Q: What does DFT-r2SCAN give for Mn3Ni (space group P4/mmm)?
A: The shear modulus is 49 GPa and the Young's modulus E is 127 GPa.

Task: estimate the DFT-r2SCAN result for ordered Ba0.25Sr1.75TiTcO6 (space group P4/mmm).
Answer: shear modulus 106 GPa and Young's modulus E 268 GPa

Q: What does DFT-r2SCAN give for GaCo4Fe2Si (space group P4/mmm)?
A: The shear modulus is 117 GPa and the Young's modulus E is 298 GPa.

Q: What does r²SCAN+U give for Fe2Li3O5 (space group Cc)?
A: The shear modulus is 83 GPa and the Young's modulus E is 200 GPa.